[DFT-HSE06] Np2BrCl7 [#1]: calculated minimum direct energy gap = 2.46 eV
[DFT-PBE] TiTa3O6 [#148]: calculated minimum direct energy gap = 0.63 eV
[r2SCAN+rVV10] BaSrI3 [#8]: calculated minimum direct energy gap = 0.66 eV
[DFT-r2SCAN] Cs3CuO3 [#189]: calculated minimum direct energy gap = 1.11 eV
[r2SCANh] Li7Ge2O6F3 [#36]: calculated minimum direct energy gap = 6.95 eV, mass per unit volume = 3.91 g/cm³, energy relative to competing phases = 22 meV per atom
[HSEsol] KSbSe2 [#2]: calculated minimum direct energy gap = 2.05 eV, calculated band gap with SOC = 2.00 eV, mass per unit volume = 4.35 g/cm³, energy relative to competing phases = 8 meV per atom
[DFT-HSE06] Ba2TaCu3P4 [#134]: calculated minimum direct energy gap = 0.90 eV
[DFT-r2SCAN] Sr2GeReO6 [#225]: calculated minimum direct energy gap = 0.89 eV